Computed values

Compound & Space group & Method & Remark & Formation enthalpy [eV/atom] \\
\hline
PbGe₃ & P3m1 & SevenNet-l3i5 (machine-learned potential) & - & 0.15 \\
Ba2HfZrO6 & P4/mmm & GGA-PBEsol & - & -3.44 \\
CdMg₂PAs & P3m1 & PET-OMAD-S (machine-learned potential) & - & -0.44 \\
ordered In₀.₂₅Al₀.₇₅ & P6₃/mmc & SCAN & doubtful: it includes the strain energy of another functional's geometry & 0.12 \\
Al₄NiCoIr₂ & P4/mmm & PET-OMat-S (machine-learned potential) & - & -0.77 \\
thortveitite-type Mg₂As₂O₇ & - & LAK & - & -2.13 \\
PbSi₅C₅Sn & P3m1 & GGA-PBE & doubtful: it includes the strain energy of another functional's geometry & 0.26 \\
HgCd₃Se₂Te₂ & Pmm2 & SCAN & doubtful: it includes the strain energy of another functional's geometry & -0.46 \\